rhombohedral AlGaMgO₄ (aluminum gallium magnesium oxide) (space group R3m), (11-20) face, 6.3-Å-thick slab by SCAN → calculated minimum vertical band gap 2.950 eV
monoclinic HfTiSi₂ (hafnium titanium silicide) (space group P2₁/m), (110) face, 9.0-Å-thick slab by PET-MAD-S 1.6 (machine-learned potential) → E_surf 2.27 J/m^2